Simulation summary

S (I4/mmm), at 1 GPa by optB88-vdW → mean density of states in a window of roughly ±0.2 eV centred on E_F 0.337 states/eV per atom, mean Fermi speed 8.517 10⁵ m/s
Ag3Cu3Ga2 (Pmmm) by r2SCAN → mean density of states in a window of roughly ±0.2 eV centred on E_F 0.288 states/eV per atom
Rb₂AgF₅ (P4/mmm), -0.5% uniaxial strain along [100] by PBEsol → mean density of states in a window of roughly ±0.2 eV centred on E_F 0.654 states/eV per atom, strain energy -0.010 meV atom⁻¹, axial stress under uniaxial loading (tensile positive) -0.144 GPa
Li₃ScBi₂ (P3̄m1), on the lattice of Li3YBi2 by LDA → mean density of states in a window of roughly ±0.2 eV centred on E_F 0.166 states/eV per atom